- inverse perovskite Ca₃TlN, structure optimized with r2SCAN: HSE06 + Boltzmann transport with a constant relaxation time (remark: the same calculation in r2SCAN missed its lab check on Hall coefficients for a constant mean free path; the mean Hall coefficient's sign depends on the scattering that is assumed) normal Hall coefficient at 295 K (low field, negative for n-type conduction) 2.02 ×10⁻¹⁰ m³/C
- YCoGa₅ (P4/mmm), structure optimized with r2SCAN: r²SCAN+SOC + Boltzmann transport with a constant mean free path (remark: the same calculation in r2SCAN missed its lab check; the mean Hall coefficient's sign depends on the scattering that is assumed) 295 K ordinary Hall coeff. (low field, B along a, − for electrons, + for holes) 2.17 ×10⁻¹⁰ m³/C, normal Hall coefficient at 295 K in a weak magnetic field parallel to c (negative for n-type conduction) -1.98 ×10⁻¹⁰ m³/C, ordinary Hall coefficient R0 in the weak-field limit at 295 K, averaged over directions (negative for electron-like carriers) 0.788 ×10⁻¹⁰ m³/C
- rock-salt yttrium monosulphide (Fm-3m), structure optimized with r2SCAN: PBEsol + Boltzmann transport with a constant mean free path (remark: the same calculation in r2SCAN missed its lab check) normal Hall coefficient at 295 K (low field, negative for n-type conduction) -2.09 ×10⁻¹⁰ m³/C
- LuIrGe (Pnma), r²SCAN geometry, b < a < c setting: LAK + Boltzmann transport with a constant mean free path (remark: the same calculation in r2SCAN missed its lab check; the mean Hall coefficient's sign depends on the scattering that is assumed) 295 K ordinary Hall coeff. (low field, B along a, − for electrons, + for holes) 7.71 ×10⁻¹⁰ m³/C, ordinary Hall coefficient R0 at 295 K in a weak field parallel to b (negative for electron-like carriers) 2.10 ×10⁻¹⁰ m³/C, normal Hall coefficient at 295 K in a weak magnetic field parallel to c (negative for n-type conduction) -13.8 ×10⁻¹⁰ m³/C, ordinary Hall coefficient R0 in the weak-field limit at 295 K, averaged over directions (negative for electron-like carriers) -1.34 ×10⁻¹⁰ m³/C
- D019 MgCd3 (P63/mmc), r2SCAN structure: LAK + Boltzmann transport with a constant mean free path (remark: the same calculation in r2SCAN missed its lab check) 295 K ordinary Hall coeff. (low field, B along a, − for electrons, + for holes) 1.14 ×10⁻¹⁰ m³/C, normal Hall coefficient at 295 K in a weak magnetic field parallel to c (negative for n-type conduction) -1.22 ×10⁻¹⁰ m³/C, ordinary Hall coefficient R0 in the weak-field limit at 295 K, averaged over directions (negative for electron-like carriers) 0.356 ×10⁻¹⁰ m³/C
- Ta₅Ga₃ (I4/mcm), structure optimized with r2SCAN: PBEsol + Boltzmann transport with a constant mean free path (remark: the same calculation in r2SCAN missed its lab check; so anisotropic that a polycrystal's value can lie far from the mean) 295 K ordinary Hall coeff. (low field, B along a, − for electrons, + for holes) 3.74 ×10⁻¹⁰ m³/C, normal Hall coefficient at 295 K in a weak magnetic field parallel to c (negative for n-type conduction) -1.07 ×10⁻¹⁰ m³/C, ordinary Hall coefficient R0 in the weak-field limit at 295 K, averaged over directions (negative for electron-like carriers) 2.14 ×10⁻¹⁰ m³/C
- elemental thallium (P6₃/mmc), structure optimized with r2SCAN: r²SCAN+SOC + Boltzmann transport with a constant relaxation time (remark: the same calculation in r2SCAN missed its lab check on Hall coefficients for a constant mean free path) 295 K ordinary Hall coeff. (low field, B along a, − for electrons, + for holes) -0.465 ×10⁻¹⁰ m³/C, normal Hall coefficient at 295 K in a weak magnetic field parallel to c (negative for n-type conduction) 0.448 ×10⁻¹⁰ m³/C, ordinary Hall coefficient R0 in the weak-field limit at 295 K, averaged over directions (negative for electron-like carriers) -0.161 ×10⁻¹⁰ m³/C
- TaNiTe2 (Pmna), r2SCAN structure, axes c < b < a: r²SCAN + Boltzmann transport with a constant relaxation time (remark: this method missed its lab check on Hall coefficients for a constant mean free path; without dispersion, so weakly bound layers or chains may lie too far apart; so anisotropic that a polycrystal's value can lie far from the mean) 295 K ordinary Hall coeff. (low field, B along a, − for electrons, + for holes) -9.19 ×10⁻¹⁰ m³/C, ordinary Hall coefficient R0 at 295 K in a weak field parallel to b (negative for electron-like carriers) 5.07 ×10⁻¹⁰ m³/C, normal Hall coefficient at 295 K in a weak magnetic field parallel to c (negative for n-type conduction) -15.1 ×10⁻¹⁰ m³/C, ordinary Hall coefficient R0 in the weak-field limit at 295 K, averaged over directions (negative for electron-like carriers) -6.41 ×10⁻¹⁰ m³/C